First-principles data

Calculations on ε-FeSi-type nickel monosilicide (-3% biaxial strain in the (001) plane, other dimensions held) with hybrid DFT (HSE06) yield a calculated band-gap energy of 0.00 eV. Measurements on unstrained NiSi (Pnma) find a band gap of 0 eV (metallic, no gap).